Calculated properties

| Crystal | Symmetry | Case | Method | Remark | Result |
|---|---|---|---|---|---|
| CoRh | P4/mmm, no. 123 | - | BEEF-vdW | without LO-TO splitting | highest zone-center phonon frequency 205 cm-1 |
| MoW6Nb | Cmmm, no. 65 | Hf incorporated on the Nb sublattice (HfNb), 1-in-4 replacement | PBEsol | - | density of states within about 0.4 eV of the Fermi level 0.429 states/eV per atom |
| ordered TiIn0.8Al0.2 | P4/mmm, no. 123 | (101) slab, 11.6 Å thick film | PBEsol | - | work function 3.74 eV |
| AlY6Sb2 | P-62m, no. 189 | (10-10) slab, 14.1 Å thick film | HSEsol | - | computed band gap 0.00 eV |